Calculated properties

DFT-HSE06 gives the Be-Be pair (Be(B)–Be(B)) in h-BN (at the measured lattice, charge 0, spin 1, about C1 symmetry, nucleus: B with 3 N at 1.40 to 1.47 Å, 3.13 Å from the atom with the most spin) (remark: in a test radical the isotropic part was over 25% off the all-electron value) a ¹¹B isotropic HFCC of -11.6 MHz and an A_dip(¹¹B) (A∥ = A_iso + 2A_dip) of -1.79 MHz.